* TaNbN2 in P-6m2, (11-20) surface, 6.0 Å film: DFT-PBE calculated band-gap energy 0.00 eV
* marcasite iron ditelluride in Pnnm, #58: DFT-r2SCAN lattice parameter a 5.247 angstrom, unit-cell parameter b 6.245 angstrom, c-axis length 3.880 angstrom; vs measured: a = 5.26 Å (ε, oP6, on the paper's own axes)
* SiSe2 in I-42d, (110) surface, 6.3 Å film: HSE06@PBE calculated minimum direct band gap 2.779 eV
* pyrite-type rhodium ditelluride, neutral Te monovacancy (VTe), 24-atom cell: DFT-r2SCAN mean outward relaxation of the nearest neighbours around the defect 0.011 angstrom, maximum host-atom displacement 0.309 angstrom